First-principles data

Q: What does r2SCAN meta-GGA give for Ti diffusion along the coincidence interface of Ir(111) with Ti-terminated TiN(111) (commensurate 16:13 interface supercell, rotated 13.9°, TiN strained 0.8%/0.8%) (remark: this method missed its lab check; an idealized interface; metastable, as the host can rebuild around the defect)?
A: The energy of substitutional Ti paired with an Ir-site vacancy, relative to the lowest-energy Ti state there is 1.19 eV.